Calculated properties

* A-lanthana, N_{i} center, with the pure elements as reservoirs: HSE (remark: a lower state may be missing; not checked against measurements) formation energy with Fermi level at valence band top (charge -1) 6.16 eV